Simulation summary

NbWSi4 in Cmmm | DFT (r2SCAN) | mean density of states in a window of roughly ±0.4 eV centred on E_F 0.251 states/eV per atom
RbK3Bi8 in P-4m2 | DFT (PBEsol) (remark: doubtful) | mean density of states in a window of roughly ±0.4 eV centred on E_F 0.489 states/eV per atom